Computed values

Task: estimate the r2SCAN+rVV10 result for a surface Ga atom (bonded to 3 O, and to W of the adsorbate; 1.8 Å below the adsorbate-free surface's top heavy atom) beside intact adsorbed W(CO)6 on bare amorphous InGaZnO4 (coverage 0.86 per nm²) (remark: one small patch, and a learned potential made the glass; a bond of the surface opens).
Answer: shortest bond length Ga-O 1.83 Å, longest bond length Ga-O 1.92 Å and bond length Ga-W (to the adsorbate) 2.72 Å

Q: What does r2SCAN-D4/SMD//B3LYP-D4 give for the aqueous cleavage of the Hf-N bond of Hf(NH2)3-NHHf(NH2)3 (a cluster model of a nitrogen-rich nitride of Hf) by HF2⁻ (3 further explicit waters, etchant at 1 mol/L, a path on which the metal first binds the new group) (remark: this method missed its lab check; the metal has fewer neighbors than in many solids, so may react far more easily than its film; the metal may hold too few waters; ωB97M-V's barriers on metals are below measured ones; forms with a further bridge, which can be much lower, were left out)?
A: The Gibbs energy barrier at 25 °C (largest rise from the reactants or any minimum reached first) is 45.6 kJ/mol and the log10 of the Eyring rate per bond in s⁻¹ (25 °C, 1 mol/L of etchant) is 4.8.

Q: What does PBE0-D3(BJ)/SMD//B3LYP-D4 with no outer waters give for the aqueous equilibrium [ZrCl2(H2O)6]²⁺ + Cl⁻ ⇌ [ZrCl3(H2O)4]⁺ + 2 H2O (remark: the same calculation in ωB97M-V/SMD missed its lab check; the method's mean absolute error on like measurements is 8.8 log units)?
A: The log10 of the binding constant at 25 °C is 11.7.

Q: What does transition-state theory on rev-vdW-DF2//r2SCAN+rVV10 (no better than guessing on published processes) give for the initial uptake of tetraisopropoxohafnium after the inhibitor acetylacetone (enol) (100 Pa; a full layer wherever it stays) on clean tungsten (110) versus OH-terminated amorphous SiO2 (4.1 OH/nm²) (precursor at 10 Pa) (remark: this method missed its lab check on sticking probabilities; first steps on ideal surfaces, not a film's selectivity; one patch of a glass that a learned potential made; the slab has a lower form; this approach missed its lab check on selectivity; uptake on W(110) may be too high)?
A: The log10 of the uptake rate on W(110) over that on SiO2 (150 °C) is -26.9, the log10 of the uptake rate on W(110) over that on SiO2 (250 °C) is -23.8 and the log10 of the uptake rate on W(110) over that on SiO2 (350 °C) is -21.4.

Q: What does detailed balance with unit sticking on r2SCAN+rVV10//rev-vdW-DF2 give for Al(C2H5)3 on Al/Ni-terminated NiAl(110) (remark: the same calculation in rev-vdW-DF2 missed its lab check on binding energies)?
A: The log10 of the desorption rate constant in s⁻¹ (200 °C) is 4.5, the log10 of the desorption rate constant in s⁻¹ (300 °C) is 6.9 and the log10 of the desorption rate constant in s⁻¹ (400 °C) is 8.6.

Task: estimate the r2SCAN+rVV10//rev-vdW-DF2 result for cyclo[CH(SiI2)CHCHCHCH]* → cyclo[CH(SiI)CHCHCHCH]* + I* on the Si-terminated (10-12) surface of NbSi2 (remark: not checked against measurements; a bond is so stretched that an adsorbate may be little more than its pieces).
Answer: reaction energy (each species adsorbed separately) -0.30 eV

Task: estimate the HSE06 result for a Si dangling bond (backed by three Si, a centre of the Pb family) near the interface of Si(001)/Si2N2O system (0.8 Å into the Si from interface 1, total charge 0, reaction: Si-H + HF → Si-F + H2) (remark: one path at one site in one model; an end point may not be fully relaxed; more than one step, with one saddle converged; not checked against measurements).
Answer: energy of the transition state relative to the neutral passivated site alone and HF in the gas 1.21 eV

Task: estimate the r2SCAN result for N on O's site in amorphous Ga-Zn oxide (Ga:Zn = 2:1) (at an O site originally bonded to Ga at 1.85 Å, Ga at 2.03 Å, Zn at 2.12 Å, Zn at 2.15 Å) (remark: a learned potential made the glass; not checked against measurements, and a related check on crystals missed; a single hole may be bound too weakly; one site in one model; includes a lasting rearrangement of the glass).
Answer: effective correlation energy U -0.23 eV

Q: What does rev-vdW-DF2 give for O2 on S's site in free-standing monolayer 2H-MoS2 (remark: a lower bound, as the guest's own compounds aren't counted; not checked against measurements)?
A: The formation energy when neutral (Mo-rich, with O from O2 gas) is -3.25 eV and the formation energy when neutral (S-rich, with O from O2 gas) is -1.92 eV.

Task: estimate the transition-state theory with Eckart tunneling on CCSD(T)//ωB97X-D3(BJ) result for the reaction of HfCl4 with HI to form HfCl3I and HCl in the gas phase (remark: the same calculation in ωB97M-V missed its lab check on rates; its basis overbinds saddles with such heavy atoms, so the barrier is probably too low).
Answer: log10 of the rate constant in cm³ molecule⁻¹ s⁻¹ (100 °C, high-pressure limit) -18.2, log10 of the rate constant in cm³ molecule⁻¹ s⁻¹ (200 °C, high-pressure limit) -17.1, log10 of the rate constant in cm³ molecule⁻¹ s⁻¹ (300 °C, high-pressure limit) -16.2 and log10 of the rate constant in cm³ molecule⁻¹ s⁻¹ (400 °C, high-pressure limit) -15.7

Q: What does r2SCAN-D4//ωB97X-D3(BJ) give for the gas-phase dissociation ZnMe(OSiMe3) → ZnMe + OSiMe3 (remark: not checked against measurements)?
A: The bond dissociation energy at 0 K is 4.43 eV.

Task: estimate the r2SCAN+rVV10 with HSE06 band edges result for selenium-site hydrogen in 2H-Se2W (remark: such peaks were too low in GaN; this method missed its lab check on levels).
Answer: emission peak if radiative (hole capture at charge -1) 0.84 eV